CuAs2F8 [C2/m] / r2SCAN+U+rVV10 / avg. Bader vol. (Cu) 10.4 Å3 / avg. Bader vol. (As) 14.2 Å3 / avg. Bader vol. (F) 15.5 Å3
rhombohedral Sr₂Pd₅Au₁₂ [R3̄m] / r2SCAN / ⟨q_Bader⟩(Sr) 1.51 e / ⟨q_Bader⟩(Pd) -0.04 e / ⟨q_Bader⟩(Au) -0.23 e